{"formula": "B3NbTa", "sg": "Amm2", "case": "1 + 1 superlattice", "xc": "PBEsol", "ΔEf [eV atom⁻¹]": -0.82}
{"formula": "AuPbSnSr", "sg": "C2/m", "case": "2 + 2 superlattice", "xc": "r²SCAN", "ΔEf [eV atom⁻¹]": -0.54}
{"formula": "Ir3Nb", "sg": "P63/mmc", "xc": "MACE-MPA-0 (machine-learned potential)", "ΔEf [eV atom⁻¹]": -0.56}
{"formula": "Al2GaInMn4", "sg": "P4/mmm", "case": "1 + 1 superlattice", "xc": "PBEsol", "ΔEf [eV atom⁻¹]": -0.08}
{"formula": "AgAl2CuO4", "sg": "R-3m", "case": "2 + 2 superlattice", "xc": "r²SCAN", "ΔEf [eV atom⁻¹]": -2.28}
{"formula": "ZrSnS2Te2", "sg": "Cc", "xc": "SevenNet-l3i5 (machine-learned potential)", "remark": "doubtful: it relaxed to a cell whose proportions differ from the given one's by over 8%", "ΔEf [eV atom⁻¹]": -0.72}
{"formula": "Cu2GeSTe2", "sg": "Imm2", "xc": "r²SCAN+SOC", "remark": "doubtful: it includes the strain energy of another functional's geometry", "ΔEf [eV atom⁻¹]": -0.17}
{"formula": "CTi2", "sg": "Fd-3m", "xc": "PET-OMAD-S (machine-learned potential)", "ΔEf [eV atom⁻¹]": -0.72}
{"formula": "AgCuHfSn4Zr", "sg": "Pmm2", "case": "1 + 1 superlattice", "xc": "TPSS", "remark": "doubtful: it includes the strain energy of another functional's geometry", "ΔEf [eV atom⁻¹]": -0.30}
{"formula": "CaCu4O6Pb", "sg": "P21/m", "case": "2 + 2 superlattice", "xc": "LAK", "remark": "doubtful: it includes the strain energy of another functional's geometry", "ΔEf [eV atom⁻¹]": -1.30}
{"formula": "MgMnO8W2", "sg": "P-1", "case": "2 + 2 superlattice", "xc": "PBEsol", "remark": "not the ground state", "ΔEf [eV atom⁻¹]": -2.24}
{"formula": "V4C2SnGe", "sg": "P-6m2", "case": "1 + 1 superlattice", "xc": "PBEsol", "ΔEf [eV atom⁻¹]": -0.51}
{"formula": "AlCdRh4TiZn", "sg": "P4/mmm", "case": "3 + 3 superlattice", "xc": "PBEsol", "ΔEf [eV atom⁻¹]": -0.66}
{"formula": "In2Mg4Pt3Rh3", "sg": "P4/mmm", "case": "1 + 1 superlattice", "xc": "r²SCAN", "ΔEf [eV atom⁻¹]": -0.68}
{"formula": "PbSnW6", "sg": "F4132", "case": "2 + 2 superlattice", "xc": "PET-OMAD-S (machine-learned potential)", "ΔEf [eV atom⁻¹]": 0.57}
{"formula": "HfPbSn", "sg": "C2/m", "case": "2 + 2 superlattice", "xc": "PBEsol", "ΔEf [eV atom⁻¹]": -0.12}